[r2SCAN] ordered Ba0.5Ca0.5S in R-3m, No. 166: cell volume per atom = 28 Å^3/atom